ordered AlP0.8As0.2 (Imm2, orthorhombic)
functional: PET-OMat-S+D3(BJ) (machine-learned potential)
mean atomic volume: 20.7 Å^3/atom

TaZr2HfSi4 (Pmmm, orthorhombic)
functional: PBE
mean atomic volume: 17.5 Å^3/atom

CSi5 (P3m1, trigonal)
functional: LDA
mean atomic volume: 16.1 Å^3/atom

TaTi (Cmmm, orthorhombic), [100] axis strained uniaxially by +3%
functional: EAM (force field)
mean atomic volume: 17.9 Å^3/atom